Calculated properties

Q: What does r²SCAN give for the (010) orthorhombic ordered PdGe0.5Si0.5 surface [Pmc21] (6.3 Å thick) (remark: doubtful)?
A: The DOS within ~0.2 eV of EF is 0.427 states/eV per atom.

Q: What does GGA-PBEsol give for the (100) epsilon-Ag3Sn surface (9.5 Å thick)?
A: The DOS within ~0.2 eV of EF is 0.271 states/eV per atom.

Task: estimate the r²SCAN result for the (11-20) rhombohedral LaY surface [R3m] (5.5 Å thick).
Answer: DOS within ~0.2 eV of EF 1.853 states/eV per atom

Q: What does PBE+D3(BJ) give for a 2D slab of monoclinic MoReS4 [Pm] (2 layers thick)?
A: The DOS within ~0.2 eV of EF is 0.481 states/eV per atom.

Q: What does GGA-PBE give for the (010) orthorhombic ordered TaAs0.5P0.5 surface [Imm2] (5.1 Å thick)?
A: The DOS within ~0.2 eV of EF is 0.930 states/eV per atom.

Q: What does DFT-LDA give for the (11-20) trigonal Ta2CN surface [P3m1] (8.1 Å thick)?
A: The DOS within ~0.2 eV of EF is 0.481 states/eV per atom.

Q: What does RPBE give for the (100) surface of CdAl2 [Immm] (7.2 Å film) (remark: doubtful)?
A: The DOS within ~0.2 eV of EF is 0.434 states/eV per atom.

Task: estimate the GGA-PBEsol result for the (11-20) surface of α-Ta2C [P-3m1] (4.6 Å film).
Answer: DOS within ~0.2 eV of EF 0.763 states/eV per atom

Q: What does revPBE give for beta-diniobium nitride?
A: The DOS within ~0.2 eV of EF is 0.387 states/eV per atom.

Q: What does GGA-PBEsol give for the (001) orthorhombic CaAg surface [Cmcm] (9.1 Å thick)?
A: The DOS within ~0.2 eV of EF is 0.564 states/eV per atom.

Task: estimate the r²SCAN result for the (11-20) δ1-molybdenum mononitride surface (7.1 Å thick).
Answer: DOS within ~0.2 eV of EF 0.620 states/eV per atom

Task: estimate the GGA-PBE result for the (100) facet of orthorhombic titanium monosilicide (TiSi) [Cmmm] (10.9 Å thick) (remark: doubtful: the k-mesh, or the interpolation on it, may be too coarse).
Answer: DOS within ~0.2 eV of EF 0.674 states/eV per atom

Task: estimate the RPBE result for the (001) rutile vanadium dioxide surface [P42/mnm] (5.7 Å thick).
Answer: DOS within ~0.2 eV of EF 0.525 states/eV per atom, near-EF spin polarization 99.99 % and highest spin magnetic moment among all atomic sites 1.165 μ_B

Task: estimate the DFT-LDA result for B20 manganese monosilicide.
Answer: DOS within ~0.2 eV of EF 0.914 states/eV per atom, near-EF spin polarization -11.58 % and highest spin magnetic moment among all atomic sites 0.718 μ_B
In experiments on it, the ordered moment is 0.4 μB (B20, for Mn, approximate, helical ordered state).

Q: What does GGA-PBE give for the (001) monoclinic Au4Ag surface [C2/m] (18.4 Å thick)?
A: The DOS within ~0.2 eV of EF is 0.298 states/eV per atom.

Task: estimate the GGA-PBE result for orthorhombic CePtSi2 [Cmcm] (remark: doubtful).
Answer: DOS within ~0.2 eV of EF 1.305 states/eV per atom

Task: estimate the GGA-PBE result for the (110) surface of MgIn [P4/mmm] (6.9 Å film).
Answer: DOS within ~0.2 eV of EF 0.604 states/eV per atom

Q: What does GGA-PBE give for tetragonal TiAu4 [I4/m] (remark: doubtful)?
A: The DOS within ~0.2 eV of EF is 0.463 states/eV per atom.

Task: estimate the SCAN result for rhombohedral ferrous chloride (FeCl2) [R-3m].
Answer: DOS within ~0.2 eV of EF 0.667 states/eV per atom, mean Fermi velocity ⟨vF⟩ 1.745 10⁵ m/s, near-EF spin polarization -100 % and highest spin magnetic moment among all atomic sites 3.525 μ_B
In experiments on it, the ordered moment is 4.5 μB (rhombohedral, for Fe, neutron diffraction).

Q: What does GGA-PBE give for the (001) cubic Nb4AlTe8 surface [F-43m] (5.6 Å thick)?
A: The DOS within ~0.2 eV of EF is 0.968 states/eV per atom.

Task: estimate the DFT-LDA result for the (001) α-molybdenum disilicide surface [I4/mmm] (15.6 Å thick).
Answer: DOS within ~0.2 eV of EF 0.251 states/eV per atom

Task: estimate the r²SCAN result for the (11-20) trigonal TaSi3C4 surface [P3m1] (7.8 Å thick).
Answer: DOS within ~0.2 eV of EF 0.150 states/eV per atom

Task: estimate the GGA-PBE result for a film, in (10-10) orientation, of palladium ditelluride (PdTe2) (slab thickness of about 10 Å) (remark: doubtful).
Answer: DOS within ~0.2 eV of EF 0.272 states/eV per atom

Q: What does PBE+D3(BJ) give for the (110) cubic PbGe surface [F-43m] (11.4 Å thick) (remark: doubtful)?
A: The DOS within ~0.2 eV of EF is 0.234 states/eV per atom.